Computed values

Task: estimate the r2SCAN result for Hf3ZrCN3 (space group Pm-3m).
Answer: minimum principal-axis plasma energy ħω_p,min 7.43 eV, solar absorptance of a flat surface 20 %, plasmonic FOM (−Re ε/Im ε) at 800 nm 5.17, R(800 nm) 92 %, luminous transmittance in daylight (10 nm film) 69 % and polarised reflectance contrast ΔR at 800 nm 0 points

Task: estimate the PBEsol result for YRh2Zn3 (space group Pma2).
Answer: wavenumber of the lowest optical phonon at the Γ point 41 1/cm, maximum zone-center phonon frequency without the nonanalytic correction 282 1/cm and ν(Y) for oscillation in unison with its own images 111 1/cm